Calculated properties

Compound; Case; Theory; Remark; Result
hydroxyl-covered hexagonal La2O3(0001) bearing 10.0 OH groups per square nanometer; C atom (bonded to H, O and 2 C) of intact adsorbed iPrOH, surface coverage 0.83 nm⁻²; r2SCAN ΔSCF on r2SCAN+rVV10 geometries; "not checked against measurements; one of several forms of this termination; the surface is metastable, as it has a lower form"; initial-state part of the C 1s shift (relative to C bonded to H, O and 2 C in gaseous iPrOH) -0.17 eV
dimerized Si(100) (2×1) with a monolayer of Cl, one on each dimer atom; "C atom (in C4H10AlO; bonded to 3 H and Al) of reacted AlMe2(OiPr) (split into C4H10AlClO (with Cl from the slab, with no bond to the surface) and CH3 (on Si)), surface coverage 0.85 nm⁻²"; r2SCAN ΔSCF on r2SCAN+rVV10 geometries; "not checked against measurements; other products may be lower"; initial-state part of the C 1s shift (relative to C bonded to 3 H and Al in gaseous AlMe2(OiPr)) 0.50 eV